First-principles data

La₆RhCl₁₁ [#12] by r²SCAN+rVV10 -> La 5d orbital occupancy per atom 1.7, occupied La 5d band center relative to the valence band maximum -3.53 eV, La 4f orbital occupancy per atom 0.2, occupied La 4f band center relative to the valence band maximum -3.53 eV, Rh 4d orbital occupancy per atom 8.1, occupied Rh 4d band center relative to the valence band maximum -2.68 eV
Ba₂Ca₈Mg [#123] by r2SCAN -> Ba 5p orbital occupancy per atom 6.0, barycentre of the filled part of the Ba 5p band referenced to the Fermi energy -14.31 eV